First-principles data

According to r2SCAN+rVV10, C$_{15}$H$_{11}$BF$_{2}$N$_{2}$ [C2/c] has a mean Bader charge on carbon atoms of 0.10 e, a mean Bader charge on hydrogen atoms of 0.08 e, a mean Bader charge on boron atoms of 2.43 e, a mean Bader charge on nitrogen atoms of -1.54 e and a mean Bader charge on fluorine atoms of -0.86 e.
At the DFT (r2SCAN) level, Ti$_{6}$ZnSb [P$\bar{6}$m2] shows a mean Bader charge on titanium atoms of 0.53 e, a mean Bader charge on zinc atoms of -1.22 e and a mean Bader charge on antimony atoms of -1.98 e.
According to DFT (r2SCAN), Ba$_{2}$AgAu$_{3}$ [Fmmm] has a mean Bader charge on barium atoms of 1.35 e, a mean Bader charge on silver atoms of -0.37 e and a mean Bader charge on gold atoms of -0.78 e.
At the DFT (r2SCAN) level, SrCa$_{2}$V$_{2}$O$_{8}$ [R$\bar{3}$] shows a mean Bader charge on strontium atoms of 1.68 e, a mean Bader charge on calcium atoms of 1.64 e, a mean Bader charge on vanadium atoms of 2.23 e and a mean Bader charge on oxygen atoms of -1.18 e.
According to DFT (r2SCAN), CaCTeO$_{5}$ [Pbca] has a mean Bader charge on calcium atoms of 1.67 e, a mean Bader charge on carbon atoms of 2.36 e, a mean Bader charge on tellurium atoms of 2.41 e and a mean Bader charge on oxygen atoms of -1.29 e.
According to DFT (r2SCAN), MgHfWO6 [P42nm] has a mean Bader charge on magnesium atoms of 1.77 e, a mean Bader charge on hafnium atoms of 2.75 e, a mean Bader charge on tungsten atoms of 3.21 e and a mean Bader charge on oxygen atoms of -1.29 e.
According to r2SCAN+rVV10, Hg$_{2}$SnBr$_{2}$ [R$\bar{3}$m] has a mean Bader charge on mercury atoms of 0.02 e, a mean Bader charge on tin atoms of 1.15 e and a mean Bader charge on bromine atoms of -0.59 e.
According to DFT (r2SCAN), RuAl12 [Im-3] has a mean Bader charge on ruthenium atoms of -5.14 e and a mean Bader charge on aluminum atoms of 0.43 e.
According to r2SCAN+rVV10, La$_{6}$PtP$_{2}$Se$_{3}$ [C2/m] has a mean Bader charge on lanthanum atoms of 1.62 e, a mean Bader charge on platinum atoms of -1.82 e, a mean Bader charge on phosphorus atoms of -1.84 e and a mean Bader charge on selenium atoms of -1.41 e.
At the DFT (r2SCAN) level, CuMg$_{7}$O$_{8}$ [P4/mmm] shows a mean Bader charge on copper atoms of 1.10 e, a mean Bader charge on magnesium atoms of 1.74 e and a mean Bader charge on oxygen atoms of -1.66 e.
At the r2SCAN+rVV10 level, K$_{2}$AgEuCl$_{6}$ [R$\bar{3}$m] shows a mean Bader charge on potassium atoms of 0.91 e, a mean Bader charge on silver atoms of 0.73 e, a mean Bader charge on europium atoms of 1.89 e and a mean Bader charge on chlorine atoms of -0.74 e.
According to r2SCAN+U, CsRbNpCl$_{6}$ [P$\bar{3}$1c] has a mean Bader charge on cesium atoms of 0.90 e, a mean Bader charge on rubidium atoms of 0.90 e, a mean Bader charge on neptunium atoms of 2.37 e and a mean Bader charge on chlorine atoms of -0.69 e.
At the DFT (r2SCAN) level, SrLaNi2Sb2 [P-3m1] shows a mean Bader charge on strontium atoms of 1.41 e, a mean Bader charge on lanthanum atoms of 1.57 e, a mean Bader charge on nickel atoms of -0.51 e and a mean Bader charge on antimony atoms of -0.97 e.
At the DFT (r2SCAN) level, Sr$_{2}$Cu$_{2}$Ga [Immm] shows a mean Bader charge on strontium atoms of 1.27 e, a mean Bader charge on copper atoms of -0.84 e and a mean Bader charge on gallium atoms of -0.85 e.
At the DFT (r2SCAN) level, K2ReF8 [Pnma] shows a mean Bader charge on potassium atoms of 0.92 e, a mean Bader charge on rhenium atoms of 3.24 e and a mean Bader charge on fluorine atoms of -0.64 e.
At the DFT (r2SCAN) level, ordered BaMg$_{0.75}$Zn$_{0.25}$ [P4/mmm] shows a mean Bader charge on barium atoms of 0.93 e, a mean Bader charge on magnesium atoms of -0.85 e and a mean Bader charge on zinc atoms of -1.17 e.
According to DFT (r2SCAN), ScPd [Pnma] has a mean Bader charge on scandium atoms of 1.57 e and a mean Bader charge on palladium atoms of -1.57 e.
According to r2SCAN+rVV10, Na2SrGeI6 [R3] has a mean Bader charge on sodium atoms of 0.86 e, a mean Bader charge on strontium atoms of 1.54 e, a mean Bader charge on germanium atoms of 0.81 e and a mean Bader charge on iodine atoms of -0.68 e.
At the DFT (r2SCAN) level, BaPtSn4 [Cmcm] shows a mean Bader charge on barium atoms of 1.20 e, a mean Bader charge on platinum atoms of -1.31 e and a mean Bader charge on tin atoms of 0.03 e.
According to DFT (r2SCAN), ScAlO$_{3}$ [P2$_{1}$/m] has a mean Bader charge on scandium atoms of 2.11 e, a mean Bader charge on aluminum atoms of 2.58 e and a mean Bader charge on oxygen atoms of -1.56 e.
According to DFT (r2SCAN), Pt$_{5}$TlAs [P4/mmm] has a mean Bader charge on platinum atoms of -0.24 e, a mean Bader charge on thallium atoms of 0.74 e and a mean Bader charge on arsenic atoms of 0.48 e.
At the r2SCAN+U level, Cs$_{2}$Ba$_{2}$NpO$_{6}$ [C2/m] shows a mean Bader charge on cesium atoms of 0.83 e, a mean Bader charge on barium atoms of 1.55 e, a mean Bader charge on neptunium atoms of 2.74 e and a mean Bader charge on oxygen atoms of -1.25 e.
At the r2SCAN+U level, MnP4O11 [P21/c] shows a mean Bader charge on manganese atoms of 1.69 e, a mean Bader charge on phosphorus atoms of 3.87 e and a mean Bader charge on oxygen atoms of -1.56 e.
At the DFT (r2SCAN) level, NiPt$_{5}$ [P$\bar{6}$2m] shows a mean Bader charge on nickel atoms of 0.55 e and a mean Bader charge on platinum atoms of -0.11 e.